Computed values

trigonal Si3GeO8 [#156] | PBEsol (remark: doubtful: it includes the strain energy of another functional's geometry) | energy of mixing from SiO2 and GeO2 in the P63/mmc structure: 9.887 meV/atom
SiGeO4 [P63mc] | SCAN (remark: doubtful: it includes the strain energy of another functional's geometry) | energy of mixing from SiO2 and GeO2 in the P63/mmc structure: 7.364 meV/atom
trigonal SiGe3O8 [#156] | PBEsol (remark: doubtful: the cell and its end members may not have kept one structure) | energy of mixing from SiO2 and GeO2 in the P63/mmc structure: 10.46 meV/atom